DFT results

* alpha-Al2O3, native O interstitial, charge +1, spin 1/2, about C1 symmetry, nucleus: Al with 6 O at 1.75 to 1.94 Å, 1.76 Å from the atom with the most spin: HSE06 hybrid DFT (remark: the isotropic part lacks core polarization) principal ²⁷Al hyperfine value (smallest in size) -19.7 MHz, principal ²⁷Al hyperfine value (middle in size) -23.8 MHz, principal ²⁷Al hyperfine value (largest in size) -24.0 MHz